Formula & Symmetry & Case & Theory & Result \\
\hline
CaSe2 & I4/mcm & at 600 K & r²SCAN & lattice contribution to the thermal conductivity 1.6 W m⁻¹ K⁻¹; phonon thermal conductivity of the isotopically pure crystal 1.6 W m⁻¹ K⁻¹; lattice contribution to the thermal conductivity with 100 nm grains 1.4 W m⁻¹ K⁻¹; thermal diffusivity of the lattice 0.97 mm²/s; constant-volume heat capacity 1.67 MJ/(m³ K); heat-capacity-weighted anharmonic linewidth-to-frequency ratio in percent 5.3 \\
PtTiO4 & I41md & - & r²SCAN & maximum squared thickness-shear coupling factor 0.2 %; maximum e31,f of a clamped film 0.48 C m⁻²; highest figure of merit for piezoelectric energy harvesting 0.7 GPa \\
γ-InSe & R3m & - & r²SCAN and r²SCAN+rVV10 & highest infrared-active longitudinal optical mode frequency 228 cm^-1 \\
cubic ZrIrSb & F-43m & - & r²SCAN & average ħω_LO 27 meV \\
Sr2Fe3O3S2 & Pbam & - & r²SCAN & F_vib(50 K) 42 meV/atom; F_vib(100 K) 40 meV/atom; F_vib(200 K) 25 meV/atom; F_vib(298 K) 0.0 meV/atom; F_vib(600 K) -116 meV/atom; F_vib(1000 K) -328 meV/atom \\
monoclinic Na5Hf2F13 & C2/m & conduction electrons & r²SCAN + SOC & (PF/τ)_max (300 K, abs(S) ≥ 100 μV/K) 2.6 ×10¹⁰ W/(m K² s) \\
tetragonal CaNiCoF6 & P42nm & 300 K & r²SCAN+U & lattice contribution to the thermal conductivity 4.0 W m⁻¹ K⁻¹; phonon thermal conductivity of the isotopically pure crystal 4.1 W m⁻¹ K⁻¹; lattice contribution to the thermal conductivity with 100 nm grains 3.4 W m⁻¹ K⁻¹; thermal diffusivity of the lattice 1.4 mm²/s; constant-volume heat capacity 2.79 MJ/(m³ K); heat-capacity-weighted anharmonic linewidth-to-frequency ratio in percent 3.5 \\
cubic Mn15O20Br6 & Fm-3m & - & r²SCAN+U & highest phonon frequency ω_max 708 cm^-1; highest zone-centre LO frequency 690 cm^-1; average phonon wavenumber 339 cm^-1; Debye temperature θD from the average phonon frequency 651 K; largest phonon DOS gap 25 cm^-1; zero-point vibrational energy 63.1 meV/atom \\